First-principles data

Ag16S16Sn7Te8W in No. 42, element: Sn by r2SCAN+rVV10 → ¹¹⁹Sn Δδ_IS (max − min over sites) 0.30 mm/s, quadrupolar splitting (QS) of tin-119 0.83 mm/s
Ni6Sn5Y3 in No. 71, element: Sn by DFT-r2SCAN → ¹¹⁹Sn Δδ_IS (max − min over sites) 0.31 mm/s, quadrupolar splitting (QS) of tin-119 1.50 mm/s
Pd3Sn4 in C2/m, element: Sn by DFT-r2SCAN → ¹¹⁹Sn Δδ_IS (max − min over sites) 0.04 mm/s, quadrupolar splitting (QS) of tin-119 1.12 mm/s
PtSeSn in No. 198, element: Sn by r2SCAN+rVV10 → ¹¹⁹Sn Δδ_IS (max − min over sites) 0.00 mm/s, quadrupolar splitting (QS) of tin-119 1.90 mm/s
Sn5Se7 in C2/m, element: Sn by r2SCAN+rVV10 → ¹¹⁹Sn Δδ_IS (max − min over sites) 1.84 mm/s, quadrupolar splitting (QS) of tin-119 0.88 mm/s